Within r²SCAN+rVV10, LiPb2Br6 in Pnnm, orthorhombic is found to have a hyperbolic spectral bandwidth Δ(ħω) of 0.09 eV and an absorptive part ε2 of the interband dielectric function averaged from 800 to 2500 nm of 1.8.
Within r2SCAN meta-GGA, SrCaAu4Sn2 in R-3m, rhombohedral is found to have a hyperbolic spectral bandwidth Δ(ħω) of 0.00 eV and an absorptive part ε2 of the interband dielectric function averaged from 800 to 2500 nm of 56.
Within r2SCAN meta-GGA, TbFe2B2 in I4/mmm, tetragonal is found to have a hyperbolic spectral bandwidth Δ(ħω) of 0.00 eV and an absorptive part ε2 of the interband dielectric function averaged from 800 to 2500 nm of 31.
Within r2SCAN meta-GGA, Sc2Zn3Sn3 in Pmmm, orthorhombic is found to have a hyperbolic spectral bandwidth Δ(ħω) of 0.00 eV and an absorptive part ε2 of the interband dielectric function averaged from 800 to 2500 nm of 41.
Y3Sb2Se in Immm was studied in r²SCAN+rVV10, where its hyperbolic spectral bandwidth Δ(ħω) equals 0.00 eV and its absorptive part ε2 of the interband dielectric function averaged from 800 to 2500 nm equals 2.0.
Ba3Ag4Ge2 in C2/m was studied in r2SCAN meta-GGA, where its hyperbolic spectral bandwidth Δ(ħω) equals 0.00 eV and its absorptive part ε2 of the interband dielectric function averaged from 800 to 2500 nm equals 25.
Ta14WIr in Cmmm was studied in r2SCAN meta-GGA, where its hyperbolic spectral bandwidth Δ(ħω) equals 0.00 eV and its absorptive part ε2 of the interband dielectric function averaged from 800 to 2500 nm equals 38.
Within r2SCAN meta-GGA, Zr5SbP2 in I4/mcm, tetragonal is found to have a hyperbolic spectral bandwidth Δ(ħω) of 0.00 eV and an absorptive part ε2 of the interband dielectric function averaged from 800 to 2500 nm of 40.
CaIn6Sn in P4/mmm, tetragonal was studied in r2SCAN meta-GGA, where its hyperbolic spectral bandwidth Δ(ħω) equals 0.00 eV and its absorptive part ε2 of the interband dielectric function averaged from 800 to 2500 nm equals 78.
Within r2SCAN meta-GGA, Fe2CoPt in P4/mmm, tetragonal is found to have a hyperbolic spectral bandwidth Δ(ħω) of 0.05 eV and an absorptive part ε2 of the interband dielectric function averaged from 800 to 2500 nm of 53.
Within r2SCAN meta-GGA, ScZnInGa in Pmmm, orthorhombic is found to have a hyperbolic spectral bandwidth Δ(ħω) of 0.00 eV and an absorptive part ε2 of the interband dielectric function averaged from 800 to 2500 nm of 25.
Within r2SCAN meta-GGA, Ca2RhIr3Sn4 in P-4m2, tetragonal is found to have a hyperbolic spectral bandwidth Δ(ħω) of 0.00 eV and an absorptive part ε2 of the interband dielectric function averaged from 800 to 2500 nm of 43.